First-principles data

orthorhombic Ba2LaInO5 (Cmc21, orthorhombic) / r2SCAN / maximum longitudinal piezoelectric coefficient e33*: 0.17 C/m² / piezoelectric coefficient d33 maximized over crystal orientation: 1.8 pC/N / largest shear piezoelectric strain coefficient: 5.5 pC/N / absolute hydrostatic piezoelectric constant dh: 1.5 pC/N / maximum g33 over all directions: 9.9 mV m/N / (k_t²)_max: 0.2 %
rhombohedral TiV2MoO6 (R3, rhombohedral) / r²SCAN+U and HSE06 / maximum longitudinal piezoelectric coefficient e33*: 1.62 C/m² / piezoelectric coefficient d33 maximized over crystal orientation: 30.6 pC/N / largest shear piezoelectric strain coefficient: 62.8 pC/N / absolute hydrostatic piezoelectric constant dh: 0.3 pC/N / maximum g33 over all directions: 106 mV m/N / (k_t²)_max: 4.7 %
tetragonal SiO2 (I-42d, tetragonal) / r2SCAN / maximum longitudinal piezoelectric coefficient e33*: 0.13 C/m² / piezoelectric coefficient d33 maximized over crystal orientation: 2.3 pC/N / largest shear piezoelectric strain coefficient: 6.4 pC/N / absolute hydrostatic piezoelectric constant dh: 0.0 pC/N / maximum g33 over all directions: 68.7 mV m/N / (k_t²)_max: 0.7 %
orthorhombic ordered Hg0.5Zn0.5S (Pna21, orthorhombic) / r2SCAN / maximum longitudinal piezoelectric coefficient e33*: 0.45 C/m² / piezoelectric coefficient d33 maximized over crystal orientation: 6.7 pC/N / largest shear piezoelectric strain coefficient: 12.7 pC/N / absolute hydrostatic piezoelectric constant dh: 1.3 pC/N / maximum g33 over all directions: 51.7 mV m/N / (k_t²)_max: 1.3 %
monoclinic Ba2NbO(PO4)2F (P21, monoclinic) / r2SCAN / maximum longitudinal piezoelectric coefficient e33*: 0.06 C/m² / piezoelectric coefficient d33 maximized over crystal orientation: 1.0 pC/N / largest shear piezoelectric strain coefficient: 1.5 pC/N / absolute hydrostatic piezoelectric constant dh: 0.2 pC/N / maximum g33 over all directions: 11.5 mV m/N / (k_t²)_max: 0.0 %
orthorhombic CaAlO(BO3) (Ccc2, orthorhombic) / r2SCAN / maximum longitudinal piezoelectric coefficient e33*: 0.29 C/m² / piezoelectric coefficient d33 maximized over crystal orientation: 4.2 pC/N / largest shear piezoelectric strain coefficient: 7.0 pC/N / absolute hydrostatic piezoelectric constant dh: 3.6 pC/N / maximum g33 over all directions: 75.5 mV m/N / (k_t²)_max: 1.3 %
trigonal LiMgAlF6 (P321, trigonal) / r2SCAN / maximum longitudinal piezoelectric coefficient e33*: 0.02 C/m² / piezoelectric coefficient d33 maximized over crystal orientation: 0.4 pC/N / largest shear piezoelectric strain coefficient: 2.3 pC/N / absolute hydrostatic piezoelectric constant dh: 0.0 pC/N / maximum g33 over all directions: 8.0 mV m/N / (k_t²)_max: 0.0 %
orthorhombic ordered GeTe0.5Se0.5 (Pmc21, orthorhombic) / r²SCAN+rVV10 and r²SCAN / maximum longitudinal piezoelectric coefficient e33*: 2.99 C/m² / piezoelectric coefficient d33 maximized over crystal orientation: 153 pC/N / largest shear piezoelectric strain coefficient: 409 pC/N / absolute hydrostatic piezoelectric constant dh: 3.8 pC/N / maximum g33 over all directions: 90.5 mV m/N / (k_t²)_max: 13.2 %
triclinic Mn2FeGaO6 (P1, triclinic) / r²SCAN+U and HSE06 / maximum longitudinal piezoelectric coefficient e33*: 1.48 C/m² / piezoelectric coefficient d33 maximized over crystal orientation: 12.1 pC/N / largest shear piezoelectric strain coefficient: 22.3 pC/N / absolute hydrostatic piezoelectric constant dh: 5.5 pC/N / maximum g33 over all directions: 70.4 mV m/N / (k_t²)_max: 6.0 %
rhombohedral BaAl2Sb2O7 (R32, rhombohedral) / r2SCAN / maximum longitudinal piezoelectric coefficient e33*: 0.26 C/m² / piezoelectric coefficient d33 maximized over crystal orientation: 3.8 pC/N / largest shear piezoelectric strain coefficient: 7.6 pC/N / absolute hydrostatic piezoelectric constant dh: 0.0 pC/N / maximum g33 over all directions: 45.7 mV m/N / (k_t²)_max: 0.7 %
tetragonal PtCrSbO6 (P42nm, tetragonal) / r²SCAN+U and PBEsol+U / maximum longitudinal piezoelectric coefficient e33*: 0.09 C/m² / piezoelectric coefficient d33 maximized over crystal orientation: 0.3 pC/N / largest shear piezoelectric strain coefficient: 0.7 pC/N / absolute hydrostatic piezoelectric constant dh: 0.1 pC/N / maximum g33 over all directions: 3.0 mV m/N / (k_t²)_max: 0.0 %
hexagonal La3CuSnSe7 (P63, hexagonal) / r²SCAN+rVV10 and r²SCAN / maximum longitudinal piezoelectric coefficient e33*: 1.02 C/m² / piezoelectric coefficient d33 maximized over crystal orientation: 31.4 pC/N / largest shear piezoelectric strain coefficient: 36.0 pC/N / absolute hydrostatic piezoelectric constant dh: 3.7 pC/N / maximum g33 over all directions: 146 mV m/N / (k_t²)_max: 8.1 %
Ba4Ga6O12S (I-43m) / r2SCAN / maximum longitudinal piezoelectric coefficient e33*: 0.36 C/m² / piezoelectric coefficient d33 maximized over crystal orientation: 5.4 pC/N / largest shear piezoelectric strain coefficient: 9.4 pC/N / absolute hydrostatic piezoelectric constant dh: 0.0 pC/N / maximum g33 over all directions: 55.6 mV m/N / (k_t²)_max: 1.1 %
rhombohedral AuSiP (R3m, rhombohedral) / r2SCAN / maximum longitudinal piezoelectric coefficient e33*: 0.17 C/m² / piezoelectric coefficient d33 maximized over crystal orientation: 1.2 pC/N / largest shear piezoelectric strain coefficient: 2.0 pC/N / absolute hydrostatic piezoelectric constant dh: 0.3 pC/N / maximum g33 over all directions: 10.5 mV m/N / (k_t²)_max: 0.1 %
BaCuTeO6 (P312) / r²SCAN and HSE06 / maximum longitudinal piezoelectric coefficient e33*: 0.46 C/m² / piezoelectric coefficient d33 maximized over crystal orientation: 6.4 pC/N / largest shear piezoelectric strain coefficient: 14.3 pC/N / absolute hydrostatic piezoelectric constant dh: 0.0 pC/N / maximum g33 over all directions: 46.1 mV m/N / (k_t²)_max: 0.9 %
rhombohedral Li7NbO6 (R3, rhombohedral) / r2SCAN / maximum longitudinal piezoelectric coefficient e33*: 0.65 C/m² / piezoelectric coefficient d33 maximized over crystal orientation: 6.9 pC/N / largest shear piezoelectric strain coefficient: 13.4 pC/N / absolute hydrostatic piezoelectric constant dh: 0.4 pC/N / maximum g33 over all directions: 57.2 mV m/N / (k_t²)_max: 2.2 %